Simulation summary

* In₄GaAs₅ (I4̄, #82): DFT (r2SCAN) density 5.509 g/cm³, mean distance to the nearest neighbour 2.552 Å, lattice constant a 9.511 Å, lattice constant c 6.021 Å, mean distance from the As site to its 4 nearest neighbours 2.608 Å
* Rh2CoNiAl4 (P4mm): DFT (r2SCAN) density 7.192 g/cm³, mean distance to the nearest neighbour 2.510 Å, lattice constant a 2.928 Å, lattice constant c 11.62 Å, mean distance from the Rh site to its 14 nearest neighbours 2.728 Å
* SbAsTe₃ (Pm, #6), Pm order with 67% unlike pairs: DFT (r2SCAN) density 5.766 g/cm³, mean distance to the nearest neighbour 2.846 Å
* RbMg₃CdP₃ (Pmm2, #25): DFT (PBEsol) density 3.151 g/cm³, mean distance to the nearest neighbour 2.706 Å, lattice constant a 4.318 Å, lattice constant b 4.351 Å, lattice constant c 10.20 Å, mean distance from the Rb site to its 20 nearest neighbours 3.993 Å